S$_{8}$Sn$_{2}$TiZr, atomically thin sheet
functional: r2SCAN
electron affinity (EA): 6.3 eV

BrIS$_{2}$Sb$_{2}$ [Pmn2$_{1}$, orthorhombic]
functional: PBE+D3(BJ)
static relative permittivity: 53

(110) cubic AlP surface, film thickness 5.8 Å
functional: HSE06
electron affinity (EA): 5.0 eV

PbCdSnTeSe2 [Cm]
functional: PBEsol
ΔE$_{f}$: -0.4 eV/atom

stishovite (SiO2) [P42/mnm], (100) surface, 18.9 Å film
functional: HSE06@PBE
ionization potential (IP): 9.9 eV
experiment: SiO2 (amorphous): ionisation energy 9.4 eV

RuIr [P-6m2]
functional: PBEsol
volume: 14 A^3/atom

O$_{12}$Pb$_{2}$SnSr$_{2}$Ti$_{2}$Zr [I4mm, tetragonal]
functional: WC
remark: doubtful
hole effective mass (harmonic mean over directions): 1.551 m0

SrGa4 [I4/mmm]
functional: PBE
N(E) within ~0.4 eV of E$_{F}$: 0.270 states/eV per atom